Formula, Space group, Functional, Formation energy per atom [eV per atom]
Ca1 Mg3 O4, Imm2, r²SCAN, -2.87